[GGA-PBEsol] Co3Ag2 [P3m1], Ni substituting for Co (site 5 of 6), 16.7% Ni: density of states within about 0.4 eV of the Fermi level = 0.888 states/eV per atom, spin polarisation near the Fermi level = -60.77 %, net spin moment of the cell = 9.111 μB, largest spin moment on one atom = 1.792 μB
[r²SCAN] tetragonal CaY2Cu intermetallic [P4/mmm, no. 123], neutral Cu vacancy (VCu), 32 atoms per supercell: density of states within about 0.4 eV of the Fermi level = 1.093 states/eV per atom
[r²SCAN+D3(BJ)-ATM] alpha-ThSi2-type CaSi2: density of states within about 0.4 eV of the Fermi level = 0.260 states/eV per atom
[r²SCAN] cubic cobalt nickel arsenide CoNiAs [F-43m, no. 216]: density of states within about 0.4 eV of the Fermi level = 0.699 states/eV per atom
[GGA-PBEsol] monoclinic iron cobalt boride FeCo3B4 [Pm, no. 6], substitutional Cu impurity at the Co site (CuCo) (site 3 of 3), 16.7% Cu substitution: density of states within about 0.4 eV of the Fermi level = 0.419 states/eV per atom, net spin moment of the cell = 0.000 μB, largest spin moment on one atom = 0.000 μB
[LAK] tetragonal Fe5Pt2PdNi2 intermetallic [P4mm, no. 99]: density of states within about 0.4 eV of the Fermi level = 0.622 states/eV per atom, spin polarisation near the Fermi level = -60.73 %, largest spin moment on one atom = 3.282 μB
[DFT-LDA] Ca5Ir3O12 [P-62m], Co substituting for Ir, 1 in 6: density of states within about 0.4 eV of the Fermi level = 0.643 states/eV per atom, spin polarisation near the Fermi level = -7.87 %, net spin moment of the cell = 2.457 μB, largest spin moment on one atom = 2.007 μB
[vdW-DF-cx] TaVMn2Ir2Al2 [P-4m2], neutral Ir-on-V antisite, 32-atom cell: density of states within about 0.4 eV of the Fermi level = 0.359 states/eV per atom
[LAK] monoclinic Ta2Nb2Se3S3 [Pm, no. 6]: density of states within about 0.4 eV of the Fermi level = 0.416 states/eV per atom
[GGA-PBEsol] orthorhombic Ag2GeSSe2 [Cmc21, no. 36]: density of states within about 0.4 eV of the Fermi level = 0.111 states/eV per atom
[r²SCAN+SOC] Sn8Si7C [P1]: density of states within about 0.4 eV of the Fermi level = 0.120 states/eV per atom
[HSE] cubic Pd3Cu intermetallic [Pm-3m, no. 221]: density of states within about 0.4 eV of the Fermi level = 0.656 states/eV per atom